formula	symmetry	theory	result
La<sub>2</sub>Rh<sub>2</sub>Al<sub>3</sub>	C2/m	DFT (r2SCAN)	average Bader charge of La 1.29 e; average Bader charge of Rh -2.78 e; average Bader charge of Al 1.00 e
V<sub>6</sub>MnAl	Pm-3	DFT (r2SCAN)	average Bader charge of V 0.24 e; average Bader charge of Mn -1.04 e; average Bader charge of Al -0.42 e
K<sub>2</sub>EuWO<sub>4</sub>(PO<sub>4</sub>)	Ibca	DFT (r2SCAN)	average Bader charge of K 0.89 e; average Bader charge of Eu 2.20 e; average Bader charge of W 2.92 e; average Bader charge of P 3.87 e; average Bader charge of O -1.35 e
LaPd<sub>3</sub>Au<sub>9</sub>	C2/m	DFT (r2SCAN)	average Bader charge of La 1.86 e; average Bader charge of Pd -0.03 e; average Bader charge of Au -0.20 e
LaY<sub>2</sub>Se<sub>3</sub>	P-3m1	r2SCAN+rVV10	average Bader charge of La 1.42 e; average Bader charge of Y 1.72 e; average Bader charge of Se -1.62 e
C6H3ONCl4	P-1	r2SCAN+rVV10	average Bader charge of C 0.41 e; average Bader charge of H 0.26 e; average Bader charge of O -1.19 e; average Bader charge of N -1.33 e; average Bader charge of Cl -0.18 e
CeYbAl<sub>2</sub>O<sub>6</sub>	Imm2	r2SCAN+U	average Bader charge of Ce 2.25 e; average Bader charge of Yb 2.02 e; average Bader charge of Al 2.60 e; average Bader charge of O -1.58 e
Ti4RhC2Se	P-6m2	DFT (r2SCAN)	average Bader charge of Ti 1.60 e; average Bader charge of Rh -1.17 e; average Bader charge of C -2.03 e; average Bader charge of Se -1.15 e
K3Hg4F12	Im-3	DFT (r2SCAN)	average Bader charge of K 0.91 e; average Bader charge of Hg 1.41 e; average Bader charge of F -0.70 e
Sc5ZrPt6	Immm	DFT (r2SCAN)	average Bader charge of Sc 1.68 e; average Bader charge of Zr 1.82 e; average Bader charge of Pt -1.71 e
Ca<sub>2</sub>Pd<sub>3</sub>InGa<sub>4</sub>	P-4m2	DFT (r2SCAN)	average Bader charge of Ca 1.43 e; average Bader charge of Pd -1.02 e; average Bader charge of In 0.05 e; average Bader charge of Ga 0.04 e
Li<sub>16</sub>Ta<sub>2</sub>ON<sub>8</sub>	R-3	DFT (r2SCAN)	average Bader charge of Li 0.86 e; average Bader charge of Ta 2.27 e; average Bader charge of O -1.75 e; average Bader charge of N -2.07 e
HfNb<sub>2</sub>C<sub>3</sub>	Immm	DFT (r2SCAN)	average Bader charge of Hf 2.04 e; average Bader charge of Nb 1.86 e; average Bader charge of C -1.92 e
Ca<sub>3</sub>Pd<sub>7</sub>Zn<sub>2</sub>	R-3m	DFT (r2SCAN)	average Bader charge of Ca 1.40 e; average Bader charge of Pd -0.68 e; average Bader charge of Zn 0.27 e
Sc<sub>8</sub>GeP<sub>3</sub>Te<sub>4</sub>	R-3m	DFT (r2SCAN)	average Bader charge of Sc 1.63 e; average Bader charge of Ge -1.96 e; average Bader charge of P -1.95 e; average Bader charge of Te -1.30 e
MnFeNiAl	F-43m	DFT (r2SCAN)	average Bader charge of Mn 0.42 e; average Bader charge of Fe -0.93 e; average Bader charge of Ni -1.24 e; average Bader charge of Al 1.75 e
Ca<sub>3</sub>Au<sub>2</sub>Sn	P4/mmm	DFT (r2SCAN)	average Bader charge of Ca 1.37 e; average Bader charge of Au -1.41 e; average Bader charge of Sn -1.29 e
AlZr<sub>3</sub>N<sub>2</sub>	P6<sub>3</sub>/mmc	DFT (r2SCAN)	average Bader charge of Al -0.95 e; average Bader charge of Zr 1.61 e; average Bader charge of N -1.94 e
Fr<sub>3</sub>MoF<sub>8</sub>	I-42m	r2SCAN+U	average Bader charge of Fr 0.95 e; average Bader charge of Mo 2.96 e; average Bader charge of F -0.73 e
ZrAs<sub>2</sub>	Pnma	DFT (r2SCAN)	average Bader charge of Zr 1.71 e; average Bader charge of As -0.86 e
Ir3Zn5	I4/mmm	DFT (r2SCAN)	average Bader charge of Ir -0.81 e; average Bader charge of Zn 0.48 e
Ca4ZnTa3N8	R-3m	DFT (r2SCAN)	average Bader charge of Ca 1.40 e; average Bader charge of Zn 1.16 e; average Bader charge of Ta 2.50 e; average Bader charge of N -1.78 e
Zr<sub>6</sub>B<sub>2</sub>CS<sub>3</sub>	C2/m	DFT (r2SCAN)	average Bader charge of Zr 1.78 e; average Bader charge of B -2.12 e; average Bader charge of C -2.18 e; average Bader charge of S -1.41 e
Zr<sub>5</sub>Au<sub>3</sub>	P6<sub>3</sub>/mcm	DFT (r2SCAN)	average Bader charge of Zr 1.27 e; average Bader charge of Au -2.12 e